crystal & symmetry & case & theory & remark & result \\
\hline
tetragonal La₂CoAlO₆ & P4/mmm & - & AM05 & doubtful: the k-mesh, or the interpolation on it, may be too coarse & electron spin polarization in an energy window around E_F -52.15 %; highest spin magnetic moment among all atomic sites 0.221 Bohr magnetons \\
anti-ThCr2Si2-type Er₂BiO₂ & - & - & rSCAN & - & electron spin polarization in an energy window around E_F -94.55 %; highest spin magnetic moment among all atomic sites 2.756 Bohr magnetons \\
tetragonal KFe₂Sb₂ & I4/mmm & using the KFe₂As₂ cell parameters & GGA-PBE & - & electron spin polarization in an energy window around E_F -21.50 %; highest spin magnetic moment among all atomic sites 1.770 Bohr magnetons \\
cubic perovskite BaRuO₃ & - & +2% strain applied along the [111] axis & revPBE & - & electron spin polarization in an energy window around E_F -1.38 % \\
trigonal WCrN₂ & P3m1 & using the WMoN₂ cell parameters & LDA & - & electron spin polarization in an energy window around E_F -4.31 %; highest spin magnetic moment among all atomic sites 1.581 Bohr magnetons \\
VMn2Al & P42/mmc & - & LDA & doubtful: the average over energy may be far from the value at the Fermi level itself, and can even change the other way & electron spin polarization in an energy window around E_F -62.52 % \\
VSnSe₄ & - & atomically thin sheet, uniaxial Δa/a_0 = -1%, with a the shortest lattice vector & GGA-PBEsol & doubtful & electron spin polarization in an energy window around E_F 9.88 %; highest spin magnetic moment among all atomic sites 0.284 Bohr magnetons \\
tetragonal Cu₂CoSnSe₄ & I4̄2m & (110)-plane biaxial strain: +1.2% & GGA-PBEsol & - & electron spin polarization in an energy window around E_F -38.20 %; highest spin magnetic moment among all atomic sites 1.789 Bohr magnetons; elastic strain energy 1.594 meV/atom; half-trace of the in-plane stress tensor (compression negative) 1.163 GPa \\
tetragonal Li₂FeTe₂ & P4̄m2 & - & GGA-PBE & not the ground state & electron spin polarization in an energy window around E_F -94.71 % \\
NaLaFeTaO6 & F-43m & at 9 GPa & GGA-PBEsol & doubtful & electron spin polarization in an energy window around E_F -99.99 %; highest spin magnetic moment among all atomic sites 0.900 Bohr magnetons \\
tetragonal Ni₄FePt₃ & I4/mmm & - & GGA-PBEsol & doubtful & electron spin polarization in an energy window around E_F -56.28 % \\
HoPtBi & F-43m & - & WC & doubtful & electron spin polarization in an energy window around E_F -90.89 % \\
orthorhombic FeCoB & Ima2 & - & LDA & - & electron spin polarization in an energy window around E_F -29.33 %; highest spin magnetic moment among all atomic sites 1.733 Bohr magnetons \\
monoclinic V₄GeSn₃ & P2/m & - & GGA-PBEsol & doubtful & electron spin polarization in an energy window around E_F -0.07 %; highest spin magnetic moment among all atomic sites 0.179 Bohr magnetons \\
cubic VGe₃ & Pm3̄n & - & GGA-PBEsol & doubtful & electron spin polarization in an energy window around E_F -39.81 % \\
cubic TiCo & Pm3̄m & - & GGA-PBE & not the ground state; doubtful & electron spin polarization in an energy window around E_F 33.30 % \\
Cr₂S₂Se & - & atomically thin sheet & GGA-PBEsol & doubtful: the average over energy may be far from the value at the Fermi level itself, and can even change the other way & electron spin polarization in an energy window around E_F 94.44 % \\
cubic Cr₂CoGa & Fm3̄m & pressurized to 4.5 GPa & GGA-PBE & doubtful & electron spin polarization in an energy window around E_F 66.77 % \\
tetragonal Hf₂MnCo & I4/mmm & - & GGA-PBEsol & - & electron spin polarization in an energy window around E_F 7.02 %; highest spin magnetic moment among all atomic sites 0.218 Bohr magnetons; energy measured from that of the P4/mmm ordering with an unlike-pair fraction of 33% 18.85 meV/atom \\
cubic SrBaRu₂O₆ & Fm3̄m & pressurized to 8 GPa & GGA-PBEsol & - & electron spin polarization in an energy window around E_F 7.96 %; highest spin magnetic moment among all atomic sites 0.798 Bohr magnetons \\
Sb2TaMoO8 & I-4 & - & GGA-PBE & doubtful: the average over energy may be far from the value at the Fermi level itself, and can even change the other way & electron spin polarization in an energy window around E_F 55.77 % \\
Ge2V2Te5 & P-3m1 & - & RPBE & - & electron spin polarization in an energy window around E_F 95.06 %; highest spin magnetic moment among all atomic sites 2.068 Bohr magnetons \\
trigonal Hf₃V₂S₁₀ & P3̄m1 & - & PBE+D3(BJ) & - & electron spin polarization in an energy window around E_F 75.70 % \\
trigonal H₂CoO₂ & P3̄m1 & ε_biax = -1.5% in the (0001) plane, all other strains zero & LDA+U & - & electron spin polarization in an energy window around E_F -100 %; highest spin magnetic moment among all atomic sites 2.652 Bohr magnetons \\
tetragonal CeTi₂Ga₂Sb & P4mm & pressurized to 1 GPa & GGA-PBE & - & electron spin polarization in an energy window around E_F 44.64 %; highest spin magnetic moment among all atomic sites 0.708 Bohr magnetons \\
VSe2 & - & sheet, +0.8% biaxial strain in its plane & GGA-PBE & not the ground state & electron spin polarization in an energy window around E_F -9.51 %; elastic strain energy 0.528 meV/atom; average in-plane stress σ_2D (+ tensile, − compressive) 0.571 N/m \\
trigonal CoCd₅O₆ & P3m1 & - & GGA-PBEsol & - & electron spin polarization in an energy window around E_F -83.27 %; highest spin magnetic moment among all atomic sites 2.584 Bohr magnetons \\
trigonal VSSe & P3m1 & (0001)-plane biaxial strain: +0.8% & PBE+D3(BJ) & - & electron spin polarization in an energy window around E_F 1.08 %; elastic strain energy 0.921 meV/atom; half-trace of the in-plane stress tensor (compression negative) 1.171 GPa \\
CuCoAl2 & P4/mmm & on the lattice of TiCoAl2 & GGA-PBEsol & doubtful & electron spin polarization in an energy window around E_F -1.04 %; highest spin magnetic moment among all atomic sites 0.178 Bohr magnetons \\
spinel-type Fe₂AlO₄ & - & +1.2% [001]/[110] shear strain & GGA-PBEsol & doubtful: the average over energy may be far from the value at the Fermi level itself, and can even change the other way & electron spin polarization in an energy window around E_F -71.65 % \\
Bi2RuFeO6 & R3 & - & GGA-PBEsol & - & electron spin polarization in an energy window around E_F 21.78 %; highest spin magnetic moment among all atomic sites 3.598 Bohr magnetons \\
tetragonal Ba₂Mn₃As₂O₂ & I4̄m2 & -3% strain applied along the [110] axis & r²SCAN & doubtful & electron spin polarization in an energy window around E_F -56.47 % \\